DFT results

Compound & Symmetry & Theory & Wavelength of the dip in R(λ) [nm] & Reflectance at the dip minimum [%] \\
\hline
ordered Hf0.5Zr0.5 & No. 12 & r²SCAN & 700 & 57 \\
Ba3Pt2Zn2 & No. 71 & r²SCAN & 420 & 37 \\
Ba2CaPt4In3 & No. 115 & r²SCAN & 440 & 36 \\
BaLaAu2 & No. 11 & r²SCAN & 420 & 29 \\
TaMnRuSi & No. 216 & r²SCAN & 420 & 49 \\
CrFe4 & No. 69 & r²SCAN & 450 & 55 \\
HfZrSi & No. 189 & r²SCAN & 420 & 35 \\
SrMgZn2 & P63/mmc & r²SCAN & 520 & 47 \\
CaScNi2Ge2 & No. 164 & r²SCAN & 480 & 35 \\
Pu2C3-type lanthanum sesquicarbide & - & r²SCAN & 580 & 35 \\
Ca5Ag4Au & No. 123 & r²SCAN & 710 & 61 \\
SrY3Al8 & No. 156 & r²SCAN & 490 & 55 \\
ordered Hf0.5Ti0.5Mn & No. 123 & r²SCAN & 620 & 36 \\
SrTa2Ir2 & No. 139 & r²SCAN & 510 & 39 \\
AcPd4Cd & No. 216 & r²SCAN & 700 & 51 \\
NbAuZn4 & No. 191 & r²SCAN & 460 & 35 \\